beta-cristobalite SiO2 (space group I-42d), (110) surface, 10.7 Å film by revPBE+D3(BJ) -> calculated band gap 3.83 eV [measured: bulk SiO2 (phase not stated): band gap = 9.0 eV (indirect)]
Ni4P2SbAsS4 (space group P1) by revTPSS (remark: doubtful: it includes the strain energy of another functional's geometry) -> energy of mixing from Ni2PAsS2 and Ni2PSbS2 in the P21 structure 6.232 meV/atom
Li3PSeS3 (space group Cm, monoclinic) by hybrid DFT (HSE06) (remark: doubtful: it includes the strain energy of another functional's geometry) -> energy of mixing from Li3PS4 and Li3PSe4 in the I-42m structure 2.969 meV/atom
LaYO3 (space group P3m1), (11-20) surface, 5.7 Å film by DFT (PBE) -> calculated band gap 2.43 eV
HfTiS4(010) surface (space group Cmmm, orthorhombic), 4.2 Å slab by PET-MAD-S 1.6 (machine-learned potential) -> surface energy 0.74 J/m²
InGaSSe (space group R3m, rhombohedral) by PBE+D3(BJ) -> energy of formation -0.54 eV per atom
Ag2InSn (space group P21/m, monoclinic) by PET-OMat-S (machine-learned potential) (remark: doubtful: it relaxed to a cell whose proportions differ from the given one's by over 8%; without LO-TO splitting) -> top optical phonon 127 cm⁻¹
ZrTi3N4 (space group R-3m, rhombohedral) by PET-MAD-S 1.6 (machine-learned potential) -> volume 10.2 Å³ per atom